DFT results

[r2SCAN, for the best-conducting or the mean polarisation] Ba4ZrNb9O18 (I4/mmm) (remark: above a zero of ε1 at 0.86 eV that is too damped to count): energy of the lowest plasmon for the best-conducting or the mean polarisation = 13.29 eV
[r2SCAN, for the best-conducting or the mean polarisation] intermetallic RhZn₆ (Cmmm): energy of the lowest plasmon for the best-conducting or the mean polarisation = 13.80 eV
[r2SCAN, for the best-conducting or the mean polarisation] hafnium nickel boride HfNi₂B₂ (I4/mmm) (remark: above a zero of ε1 at 3.04 eV that is too damped to count): energy of the lowest plasmon for the best-conducting or the mean polarisation = 20.45 eV
[r2SCAN, for the best-conducting or the mean polarisation] Nb2Te (P4/nmm) (remark: above a zero of ε1 at 0.55 eV that is too damped to count): energy of the lowest plasmon for the best-conducting or the mean polarisation = 19.67 eV
[PBEsol, for the best-conducting or the mean polarisation] Zr3S (Cmcm), wavelength: 633, thickness: 10 (remark: above a zero of ε1 at 0.81 eV that is too damped to count): energy of the lowest plasmon for the best-conducting or the mean polarisation = 18.61 eV
[r2SCAN, for the best-conducting or the mean polarisation] Hf2CuGe4 (Cmcm) (remark: above a zero of ε1 at 0.70 eV that is too damped to count): energy of the lowest plasmon for the best-conducting or the mean polarisation = 18.52 eV
[r2SCAN+rVV10, for the best-conducting or the mean polarisation] yttrium cobalt germanide YCo₂Ge₂ (I4/mmm) (remark: above a zero of ε1 at 1.67 eV that is too damped to count): energy of the lowest plasmon for the best-conducting or the mean polarisation = 17.27 eV
[r2SCAN, for the best-conducting or the mean polarisation] CoGeSi (F4̄3m) (remark: above a zero of ε1 at 1.70 eV that is too damped to count): energy of the lowest plasmon for the best-conducting or the mean polarisation = 20.02 eV
[r2SCAN, for the best-conducting or the mean polarisation] intermetallic KPd₂Pb₂ (I4/mmm) (remark: above a zero of ε1 at 1.16 eV that is too damped to count): energy of the lowest plasmon for the best-conducting or the mean polarisation = 7.92 eV
[r2SCAN, for the best-conducting or the mean polarisation] Y₃Ge₃Si₂ (P6̄2m) (remark: above a zero of ε1 at 0.93 eV that is too damped to count): energy of the lowest plasmon for the best-conducting or the mean polarisation = 15.72 eV
[r2SCAN, for the best-conducting or the mean polarisation] intermetallic ErNiAl₄ (Cmcm) (remark: above a zero of ε1 at 1.99 eV that is too damped to count): energy of the lowest plasmon for the best-conducting or the mean polarisation = 15.90 eV
[r2SCAN, for the best-conducting or the mean polarisation] BaPd2In3 (P6/mmm) (remark: above a zero of ε1 at 3.83 eV that is too damped to count): energy of the lowest plasmon for the best-conducting or the mean polarisation = 10.79 eV
[r2SCAN, for the best-conducting or the mean polarisation] TiVC2 (R-3m) (remark: above a zero of ε1 at 1.18 eV that is too damped to count): energy of the lowest plasmon for the best-conducting or the mean polarisation = 12.47 eV
[r2SCAN, for the best-conducting or the mean polarisation] ZrIn (P4/mmm), wavelength: 930, thickness: 10 (remark: above a zero of ε1 at 1.21 eV that is too damped to count): energy of the lowest plasmon for the best-conducting or the mean polarisation = 14.33 eV
[r2SCAN+rVV10, for the best-conducting or the mean polarisation] barium tin antimonide BaSnSb₂ (I4/mcm) (remark: above a zero of ε1 at 0.37 eV that is too damped to count): energy of the lowest plasmon for the best-conducting or the mean polarisation = 11.64 eV
[PBEsol, for the best-conducting or the mean polarisation] intermetallic Ta₆Nb₅Rh (Immm), wavelength: 633, thickness: 10 (remark: above a zero of ε1 at 4.05 eV that is too damped to count): energy of the lowest plasmon for the best-conducting or the mean polarisation = 13.89 eV
[r2SCAN, for the best-conducting or the mean polarisation] thorium aluminum hydride Th₂AlH₄ (I4/mcm) (remark: above a zero of ε1 at 1.18 eV that is too damped to count): energy of the lowest plasmon for the best-conducting or the mean polarisation = 15.68 eV
[PBEsol, for the best-conducting or the mean polarisation] TbTe (Fm-3m), wavelength: 532, thickness: 10 (remark: above a zero of ε1 at 2.09 eV that is too damped to count): energy of the lowest plasmon for the best-conducting or the mean polarisation = 13.53 eV
[r2SCAN, for the best-conducting or the mean polarisation] strontium platinum germanide SrPtGe (P2₁3) (remark: above a zero of ε1 at 0.49 eV that is too damped to count): energy of the lowest plasmon for the best-conducting or the mean polarisation = 12.11 eV
[r2SCAN, for the best-conducting or the mean polarisation] thorium gold silicide ThAu₂Si₂ (I4/mmm) (remark: above a zero of ε1 at 1.02 eV that is too damped to count): energy of the lowest plasmon for the best-conducting or the mean polarisation = 13.86 eV
[r2SCAN, for the best-conducting or the mean polarisation] cubic sodium tungsten bronze (NaWO₃): energy of the lowest plasmon for the best-conducting or the mean polarisation = 2.58 eV
[r2SCAN, for the best-conducting or the mean polarisation] Ag3ZnIn (P213): energy of the lowest plasmon for the best-conducting or the mean polarisation = 8.45 eV
[r2SCAN, for the best-conducting or the mean polarisation] Cu2Sn (P4/nmm): energy of the lowest plasmon for the best-conducting or the mean polarisation = 14.27 eV
[r2SCAN, for the best-conducting or the mean polarisation] Zr6Cu7Zn16 (Fm-3m) (remark: above a zero of ε1 at 0.78 eV that is too damped to count): energy of the lowest plasmon for the best-conducting or the mean polarisation = 14.59 eV